When Ta₂VW₃ [P4/mmm, No. 123] is calculated with PET-OMat-S (machine-learned potential) (remark: without LO-TO splitting), the highest optical phonon frequency at Γ is 289 cm-1.

When Ti₆Ru₅Ir [Immm, No. 71] is calculated with MACE-MPA-0 (machine-learned potential) (remark: without LO-TO splitting), the highest optical phonon frequency at Γ is 310 cm-1.

We ran MACE-MPA-0+D3(BJ) (machine-learned potential) on CuIn2AsS2 [I-4m2] (remark: without LO-TO splitting) and found that its highest optical phonon frequency at Γ is 297 cm-1.

When Nb₂Au₃ [I4/mmm, No. 139] is calculated with SevenNet-0 (machine-learned potential) (remark: without LO-TO splitting), the highest optical phonon frequency at Γ is 220 cm-1.

When CoCuAl₃ [R3m, No. 160] is calculated with DFT-PBEsol (remark: without LO-TO splitting), the highest optical phonon frequency at Γ is 339 cm-1.

When PtAg₂Cu₄ [R3m, No. 160] is calculated with EAM (force field) (remark: without LO-TO splitting), the highest optical phonon frequency at Γ is 253 cm-1.

We ran PET-OMat-S (machine-learned potential) on Ti₄In₃ [P6₃/m, No. 176] (remark: without LO-TO splitting) and found that its highest optical phonon frequency at Γ is 221 cm-1.

We ran DFT-PBEsol on AuSnBi₂ [Pmmn, No. 59] (remark: without LO-TO splitting) and found that its highest optical phonon frequency at Γ is 135 cm-1.

When NaGaSi [P6₃/mmc, No. 194] is calculated with SevenNet-0 (machine-learned potential) (remark: without LO-TO splitting), the highest optical phonon frequency at Γ is 318 cm-1.

When ScZrTi₂P₂ [I4mm, No. 107] is calculated with MACE-MPA-0 (machine-learned potential) (remark: without LO-TO splitting), the highest optical phonon frequency at Γ is 327 cm-1.

We ran DFT-PBEsol on Mn₂Rh₃Ge [Cmmm, No. 65] (remark: without LO-TO splitting) and found that its highest optical phonon frequency at Γ is 278 cm-1.

When ScHfCo₂ [P4/mmm, No. 123] is calculated with PET-OMat-S (machine-learned potential) (remark: without LO-TO splitting), the highest optical phonon frequency at Γ is 257 cm-1.

When MgPb₂SSe₂ [Imm2, No. 44] is calculated with DFT-PBEsol (remark: without LO-TO splitting), the highest optical phonon frequency at Γ is 218 cm-1.

We ran MACE-MPA-0 (machine-learned potential) on YCuO₃ [Pbcm, No. 57] (remark: without LO-TO splitting) and found that its highest optical phonon frequency at Γ is 623 cm-1.

We ran PET-OMat-S (machine-learned potential) on La₂NiAl₄Ge₂ [I4/mmm, No. 139] (remark: without LO-TO splitting) and found that its highest optical phonon frequency at Γ is 367 cm-1.

When ordered Cs₀.₅Rb₀.₅BrF [I4mm, No. 107] is calculated with PET-MAD-S 1.6 (machine-learned potential) (remark: without LO-TO splitting), the highest optical phonon frequency at Γ is 291 cm-1.